Calculated properties

[r2SCAN+U] Mn2O3F (space group Cmcm, orthorhombic): m_h* along b = 1.7 m_0, effective hole mass parallel to a = 3.0 m_0, m*_h,∥c = 3.6 m_0
[r2SCAN meta-GGA] strontium chromate (SrCrO4) (space group Cmcm, orthorhombic): effective hole mass parallel to a = 2.6 m_0, m_h* along b = 4.3 m_0, m*_h,∥c = 9.3 m_0
[r2SCAN+U] FeAu2ScO6 (space group C2/c): m_h* along b = 1.0 m_0, m*_h,∥c = 7.2 m_0, hole effective mass along a* = 26 m_0
[r2SCAN meta-GGA] OsYH5 (space group Cmcm, orthorhombic): m*_h,∥c = 0.53 m_0, effective hole mass parallel to a = 4.6 m_0, m_h* along b = 18 m_0
[r2SCAN+rVV10] C16H8BrClF3NO (space group P-1): m_h* along b = 2.0 m_0, hole effective mass m_h* at 6° from the (100) normal = 3.6 m_0
[r2SCAN meta-GGA] SnNbP3O12 (space group R3c, rhombohedral): hole effective mass m_h* in the (001) plane = 4.1 m_0, m*_h,∥c = 7.0 m_0
[r2SCAN+U+rVV10] MnO2 (space group R-3m): hole effective mass m_h* in the (001) plane = 2.8 m_0, m*_h,∥c = 18 m_0
[r2SCAN+rVV10] C12H8Cl2O9Pb2S2 (space group P-1, triclinic): effective mass of holes at an angle of 10° to [101] = 1.9 m_0, hole effective mass at 23° from the b axis = 8.3 m_0, hole effective mass m_h* at 20° from the (100) normal = 17 m_0
[r2SCAN+rVV10] Pb2BaO2S (space group P2_1/m, monoclinic): effective mass of holes at 3° to the a-axis = 0.59 m_0, hole effective mass m_h* at 3° from the (001) normal = 1.4 m_0, m_h* along b = 2.7 m_0
[r2SCAN+U] Li4Mn(BO3)2 (space group Pnnm): m*_h,∥c = 1.0 m_0
[r2SCAN+U] BaCoCO3F2 (space group P6_3, hexagonal): hole effective mass m_h* in the (001) plane = 13 m_0
[r2SCAN+U] Rb4Fe2O5 (space group C2/c): effective mass of holes at an angle of 17° to [101] = 13 m_0, effective mass of holes at an angle of 16° to [10−1] = 22 m_0, m_h* along b = 23 m_0